First-principles data

Crystal	Case	Functional	Bader atomic charge q(Ge) in the electronic ground state [e]	Bader charge on core-ionised Ge, counting the hole's positive charge [e]	Initial-state Ge 3d5/2 CLS range over like atoms (max − min) [eV]
p(2×2) asymmetric-dimer reconstruction of clean Ge(100)	surface Ge atom (bonded to 3 Ge, and to N of the adsorbate; 0.5 Å below the adsorbate-free surface's top heavy atom; one of 2 alike) beside intact adsorbed ZrCp(NMe2)3, at a coverage of 0.78/nm²	r2SCAN on r2SCAN+rVV10 geometries	0.27	0.06	0.10